Computed values

Crystal	Space group	Theory	Calculated least direct gap [eV]
diopside-type CaMgGe₂O₆	-	r2SCAN meta-GGA	4.18
cesium aluminum hydride Cs₂AlH₅	I4mm	HSE06 hybrid DFT	2.79